Simulation summary

r²SCAN+rVV10 run on GaMo3Te3 [P63/m] finished: ρ = 7.30 g/cm3, signed distance to the hull of all other phases (positive above) = 83 meV per atom, atomization energy per atom = 4.29 eV/atom
DFT-r2SCAN run on La2FeN3 [Immm, orthorhombic] finished: calculated smallest direct band-gap energy Eg,dir = 0.66 eV
DFT-r2SCAN run on Ni2BeSi2 [P-3m1] finished: lowest intraband plasma frequency over all polarization directions = 5.22 eV, ωp (maximum over directions) = 5.38 eV, Fermi velocity (RMS average) = 7.46 10⁵ m/s, bulk resistivity times mean free path, ρ0λ = 13.5 10⁻¹⁶ Ω m², ρλ along the best axis = 12.5 10⁻¹⁶ Ω m², ρλ along the worst axis = 14.1 10⁻¹⁶ Ω m²
r²SCAN+U run on KLiO [Cmce, orthorhombic] finished: ⁷Li QCC = 0.610 MHz
r²SCAN+D4 run on LaBi2O3Cl3 [P21/m, monoclinic] finished: mean atomic volume = 19.0 Å³ per atom
DFT-HSE06 run on BePdS2 [P42/mmc, tetragonal] finished: calculated smallest direct band-gap energy Eg,dir = 2.25 eV, ρ = 4.52 g/cm3, signed distance to the hull of all other phases (positive above) = 10 meV per atom
r²SCAN+rVV10 run on Y2NiSb2 [P-4m2, tetragonal] finished: mean atomic volume = 24.4 Å³ per atom
PBEsol, quasi-harmonic to first order run on BaBi2 [P21/m] finished: direction-averaged linear CTE at 300 K from PBEsol = 17.0 ppm/°C, average αL (PBEsol, 300–1000 K) = 17.0 ppm/°C, average Grüneisen parameter at 300 K (PBEsol) = 1.31, αV BT (300 K, PBEsol) = 1.51 MPa/K
r²SCAN+rVV10 run on RbTlBr2 [P4/mmm, tetragonal] finished: ρ = 5.82 g/cm3, signed distance to the hull of all other phases (positive above) = 1 meV per atom, atomization energy per atom = 3.01 eV/atom
r²SCAN, for the best-conducting or the mean polarisation run on Nb5Se4 [I4/m] finished: energy of the lowest-lying plasmon mode for the most conducting or the mean polarization = 21.89 eV
DFT-PBEsol run on Mg2PtCu [Fm-3m, cubic], wavelength: 532, thickness: 10 finished: lowest of the three principal plasma energies = 7.61 eV, reflectance (532 nm) = 71 %, plasmonic FOM (−Re ε/Im ε) at 532 nm = 1.05, L* value = 86, CIELAB red–green component = -4, b* component in CIE L*a*b* color space = 0.00
r²SCAN+rVV10 run on CaGeAsBr3 [P3m1] (remark: or more) finished: hole effective mass in the heaviest direction = 50 mₑ
DFT-r2SCAN run on LaAcO2Te [I4mm, tetragonal] finished: formation enthalpy = -3.29 eV/atom
r²SCAN+rVV10 run on RbCl3 [I4/mcm, tetragonal] finished: pressure derivative of the average refractive index (dn/dP) = 67.02 10⁻³ per GPa, maximum acousto-optic figure of merit M2 for longitudinal waves = 270.83 10⁻¹⁵ s³/kg, maximum n⁷p²/(ρv) for Brillouin scattering = 5697 10⁻⁹ m² s/kg
DFT-r2SCAN run on Sc2Ni3Si [P63/mmc, hexagonal] finished: formation enthalpy = -0.73 eV/atom
r²SCAN+rVV10 run on Hg3AsSe4I [P63mc, hexagonal] finished: hole effective mass in the heaviest direction = 2.71 mₑ, vertical energy spacing from the valence band edge to the next band below = 0.34 eV, minimum energy separation to the next conduction band for states near the CBM = 0.37 eV, smallest energy separation to the next band among states near the valence band maximum = 0.00 eV, abs(Ec↑ − Ec↓) = 0.00 eV, energy separation between the VBM and the opposite-spin valence band edge = 0.00 eV